Computed values

r2SCAN+SOC run on Mg4La5Al (P4/mmm), (110) surface, 10.9 Å film finished: near-Fermi-level density of states (DOS, window half-width ≈ 0.2 eV) = 0.946 states/eV per atom
r2SCAN run on Zr3NiCu2Al3(10-10) (P-62m), film thickness 11.2 Å finished: near-Fermi-level density of states (DOS, window half-width ≈ 0.2 eV) = 0.578 states/eV per atom
r2SCAN+SOC run on Ta2Mo2C3 (C2/m) finished: near-Fermi-level density of states (DOS, window half-width ≈ 0.2 eV) = 0.389 states/eV per atom
LDA run on Hf2TiTe6 (R-3), freestanding sheet, 1L nanosheet (remark: doubtful: the k-mesh, or the interpolation on it, may be too coarse) finished: near-Fermi-level density of states (DOS, window half-width ≈ 0.2 eV) = 0.457 states/eV per atom